First-principles data

Crystal	Space group	Case	Method	Remark	Result
cubic La3Cu3Sb4	#220	-1.5% isotropic strain within the (110) plane	r2SCAN meta-GGA	-	mass per unit volume 7.679 g/cm³; mean NN distance 2.791 Å; shortest Cu–neighbor distance in the first coordination shell 2.699 Å; longest center-to-vertex distance in the Cu coordination polyhedron 3.030 Å; εzz (z normal to the (110) plane) 0.917 %
hexagonal BaZrAs2	#194	-	SevenNet-l3i5 (machine-learned potential)	-	lowest optical-branch frequency at the BZ center (negative for an imaginary mode) 48.87 1/cm
tetragonal Mn3Ni2	#123	-	r2SCAN meta-GGA	doubtful: it relaxed to a cell whose proportions differ from the given one's by over 8%	near-Fermi-level density of states (DOS, window half-width ≈ 0.2 eV) 0.476 states/eV per atom; spin polarization around the Fermi energy 4.58 %; maximum spin magnetic moment on a single atom 3.875 μ_B; element-resolved orbital moment for the most magnetic element 0.015 μ_B
CsLuCl2Br2	R3m	at 2 GPa	DFT (PBEsol)	-	volume 30.3 Å³ per atom
tetragonal BeMnO2	#122	-	r2SCAN meta-GGA	not the ground state	isotropic shear modulus μ (Hill approximation) 64.16 GPa; aggregate Young's modulus Y (VRH) 170.3 GPa; elastic constant C11 260.7 GPa; elastic constant C12 133.0 GPa; elastic constant C13 142.3 GPa; elastic constant C33 168.3 GPa
monoclinic C12H6Se6	#15	-	rVV10	-	calculated direct band gap 0.850 eV
tetragonal Pt5ZnSi	#123	-	r2SCAN meta-GGA	-	mass per unit volume 16.74 g/cm³; mean NN distance 2.531 Å; cell parameter a 3.895 Å; c lattice constant 6.988 Å; mean distance d_avg of the 12 nearest atoms from the Zn site 2.790 Å
Sc5CoGa4	P4/mmm	-	HSE06 hybrid DFT	-	calculated energy gap 0.00 eV